Computed values

| formula | symmetry | measured | theory | bulk modulus [GPa] |
|---|---|---|---|---|
| Sc3Pt4In | R-3m | - | r2SCAN | 146 |
| Ba2RhCuN | #123 | - | r2SCAN+rVV10 | 64 |
| HoMoC2 | #62 | - | r2SCAN | 212 |
| La2SbSe | #166 | - | r2SCAN+rVV10 | 65 |
| Cs2SO4 | #62 | bulk modulus 28.4 GPa | r2SCAN | 27 |
| Ti2Cu3Si | P63/mmc | - | r2SCAN | 161 |
| ScZr2Ga2 | #127 | - | r2SCAN | 106 |
| Y3MnGa3Ge2 | P-62m | - | r2SCAN | 83 |
| FeNi4Pt | Cmmm | - | r2SCAN | 216 |
| Ca(HSeO4)2·H2O | #14 | - | r2SCAN+rVV10 | 38 |
| LaBi3V4O16 | #21 | - | r2SCAN | 121 |
| CaLa3Se4 | #65 | - | r2SCAN+rVV10 | 70 |
| LaMgFeAl2 | P4/mmm | - | r2SCAN | 63 |
| V4AuAlC2 | #187 | - | r2SCAN | 197 |
| Sr2CuNiN2 | #47 | - | r2SCAN | 97 |
| Y3Mg3PdCuAl | #174 | - | r2SCAN | 65 |